First-principles data

crystal  space group  theory  result
SrHOBr  P63mc  SevenNet-l3i5 (machine-learned potential)  C44 10.71 GPa; Poisson's ratio (Voigt–Reuss–Hill average) 0.307; longitudinal acoustic velocity (polycrystalline average) 3.780 km s⁻¹; polycrystalline transverse sound velocity 1.993 km s⁻¹; Debye temperature from elastic constants 241.1 K
cubic HfPdAgAl  F$\bar{4}$3m, no. 216  PBEsol  C44 54.62 GPa; Drude plasma energy ħω_p averaged over directions 4.271 eV; (ρλ)_avg over directions 15.33 10⁻¹⁶ Ω m²; Poisson's ratio (Voigt–Reuss–Hill average) 0.416
tetragonal Pd$_{5}$Ag$_{4}$  I4/mmm, no. 139  MACE-MPA-0 (machine-learned potential)  C44 60.08 GPa; Poisson's ratio (Voigt–Reuss–Hill average) 0.343; longitudinal acoustic velocity (polycrystalline average) 3.937 km s⁻¹; polycrystalline transverse sound velocity 1.923 km s⁻¹; Debye temperature from elastic constants 252.4 K
hexagonal Au$_{5}$In  P$\bar{6}$m2, no. 187  PET-MAD-S 1.6 (machine-learned potential)  C44 31.36 GPa; Poisson's ratio (Voigt–Reuss–Hill average) 0.430; longitudinal acoustic velocity (polycrystalline average) 2.769 km s⁻¹; polycrystalline transverse sound velocity 0.969 km s⁻¹; Debye temperature from elastic constants 123.7 K
cubic VPd$_{7}$  Fm$\bar{3}$m, no. 225  PBEsol  C44 105.4 GPa; largest atomic spin magnetic moment 1.310 μ_B; Poisson's ratio (Voigt–Reuss–Hill average) 0.337; longitudinal acoustic velocity (polycrystalline average) 5.080 km s⁻¹; polycrystalline transverse sound velocity 2.517 km s⁻¹; Debye temperature from elastic constants 346.0 K
2H-AuAlO$_{2}$  P6$_{3}$/mmc, no. 194  PET-OMAD-S (machine-learned potential)  C44 44.17 GPa; Poisson's ratio (Voigt–Reuss–Hill average) 0.309; longitudinal acoustic velocity (polycrystalline average) 5.538 km s⁻¹; polycrystalline transverse sound velocity 2.911 km s⁻¹; Debye temperature from elastic constants 435.1 K
CaInSe2  P4/mmm  PET-OMAD-S (machine-learned potential)  C44 13.32 GPa; Poisson's ratio (Voigt–Reuss–Hill average) 0.308; longitudinal acoustic velocity (polycrystalline average) 3.898 km s⁻¹; polycrystalline transverse sound velocity 2.051 km s⁻¹; Debye temperature from elastic constants 233.4 K
tetragonal MgLaPd$_{2}$Al  I$\bar{4}$m2, no. 119  MACE-MPA-0 (machine-learned potential)  C44 23.59 GPa; Poisson's ratio (Voigt–Reuss–Hill average) 0.371; longitudinal acoustic velocity (polycrystalline average) 3.915 km s⁻¹; polycrystalline transverse sound velocity 1.773 km s⁻¹; Debye temperature from elastic constants 216.2 K
tetragonal ordered Rb$_{0.5}$Na$_{0.5}$MgP  P4mm, no. 99  PET-MAD-S 1.6+D3(BJ) (machine-learned potential)  C44 12.14 GPa; Poisson's ratio (Voigt–Reuss–Hill average) 0.217; longitudinal acoustic velocity (polycrystalline average) 4.566 km s⁻¹; polycrystalline transverse sound velocity 2.744 km s⁻¹; Debye temperature from elastic constants 311.9 K
rhombohedral Cd$_{4}$Zn$_{3}$S$_{6}$Se  R3m, no. 160  Stillinger-Weber (force field)  C44 33.34 GPa; Poisson's ratio (Voigt–Reuss–Hill average) 0.281; longitudinal acoustic velocity (polycrystalline average) 5.119 km s⁻¹; polycrystalline transverse sound velocity 2.824 km s⁻¹; Debye temperature from elastic constants 329.9 K
tetragonal Au$_{2}$In$_{3}$Sn  P$\bar{4}$m2, no. 115  PET-OMat-S (machine-learned potential)  C44 16.20 GPa; Poisson's ratio (Voigt–Reuss–Hill average) 0.349; longitudinal acoustic velocity (polycrystalline average) 2.641 km s⁻¹; polycrystalline transverse sound velocity 1.272 km s⁻¹; Debye temperature from elastic constants 145.3 K
hexagonal Ba$_{2}$Al$_{3}$Si  P$\bar{6}$m2, no. 187  PET-OMAD-S (machine-learned potential)  C44 27.82 GPa; Poisson's ratio (Voigt–Reuss–Hill average) 0.226; longitudinal acoustic velocity (polycrystalline average) 4.524 km s⁻¹; polycrystalline transverse sound velocity 2.691 km s⁻¹; Debye temperature from elastic constants 290.3 K